{"formula": "CaSiTeO6", "sg": "P312", "case": "temperature: 300", "xc": "r²SCAN", "r2SCAN BTE lattice thermal conductivity along c at room temperature [W m-1 K-1]": 6.06}
{"formula": "BaPbHf2(BO3)4", "sg": "R-3", "case": "temperature: 300", "xc": "r²SCAN", "r2SCAN BTE lattice thermal conductivity along c at room temperature [W m-1 K-1]": 1.27}